DFT results

Compound	Space group	System	Theory	Result
GeSi<sub>2</sub>O<sub>6</sub>	No. 21	biaxially strained by -0.8% in the (001) plane	PBEsol	lattice constant a 5.091 Å; lattice constant b 8.959 Å; lattice constant c 5.713 Å; density 2.865 g/cm³; mean distance to the nearest neighbour 1.625 Å; shortest distance from Ge to its first shell of neighbours 1.729 Å
TiGe<sub>3</sub>O<sub>8</sub>	No. 12	biaxially strained by -1% in the (010) plane	r²SCAN	lattice constant a 8.825 Å; lattice constant b 5.855 Å; lattice constant c 4.416 Å; density 5.731 g/cm³; mean distance to the nearest neighbour 1.888 Å; shortest distance from O to its first shell of neighbours 1.878 Å